Compound, Space group, Case, Functional, E_surf [J/m²]
geikielite (MgTiO3), R-3, (10-17) surface, r2SCAN+rVV10, 1.39
orthorhombic holmium nickelate(0 0 1), -, -, r2SCAN, 1.63